Simulation summary

compound	symmetry	functional	V/N [A^3/atom]
Pd3CuO	Pm-3m	PBEsol	13.6